Computed values

We ran PBE0 on a neutral arsenic self-interstitial (As_i) in CuPt-ordered In2PAs (28-site supercell) and found that its calculated widest band gap in the vicinity of the Fermi level is 1.437 eV, its calculated electronic gap between occupied and empty levels is 1.437 eV, its total magnetization of the cell is 1 μB and its largest local spin magnetic moment μ_spin is 0.286 μB.
When CsRbPb2Cl3IBr2 (Pmm2) is calculated with r²SCAN, the mean atomic volume is 40.5 Å3/atom.
When a cadmium atom occupying a zinc lattice site (Cd_Zn) (site 5 of 5) in monoclinic Mg3Zn5S8 (Pm) (on 1 of 10 sublattice sites) is calculated with HSE06@PBE, the calculated widest band gap in the vicinity of the Fermi level is 3.415 eV and the calculated electronic gap between occupied and empty levels is 3.415 eV.
We ran PBE+D3(BJ) on a two-dimensional crystal of 3R-NbS2 (1 ML) and found that its formation energy is -1.08 eV per atom.
When the (11-20) face of hexagonal Pd2SeTe (P-6m2) (d_slab = 8.1 Å) is calculated with LDA, the work function Φ is 5.20 eV.
When W2GeSi3 (Amm2) is calculated with PET-OMAD-S (machine-learned potential), the bulk modulus B is 208 GPa.
We ran LDA on As substituting for Ge in GeCSi6 (R3) (1 in 4) (remark: doubtful: it includes the strain energy of another functional's geometry) and found that its energy of substitution is 0.42 eV.
We ran GGA-PBEsol on a tungsten atom occupying a titanium lattice site (W_Ti) in rhombohedral ZrTiN2 (R-3m) (on 1 of 7 sublattice sites) and found that its density of states within about 0.4 eV of the Fermi energy is 0.407 states/eV per atom.